First-principles data

In2Al6Sb5As3 in P3m1, -1.5% biaxial strain in the (0001) plane, other dimensions held by PBEsol => E_strained − E_unstrained 5.484 meV/atom, mean in-plane normal stress in the tension-positive convention -2.133 GPa
Cd2SSe in R-3m, +3% shear strain between [1-100] and [11-20] by rev-vdW-DF2 => E_strained − E_unstrained 1.725 meV/atom, shear stress τ 0.883 GPa
InGa4P3Sb2 in Imm2, +1.6% uniaxial strain along [001] by N12 => E_strained − E_unstrained 1.377 meV/atom, σ (uniaxial, tension positive) 1.226 GPa
orthorhombic HfSiO4 in #65, under biaxial strain of -2.4% in the (010) plane by HSE06 (remark: doubtful: two programs disagree under PBEsol) => E_strained − E_unstrained 33.04 meV/atom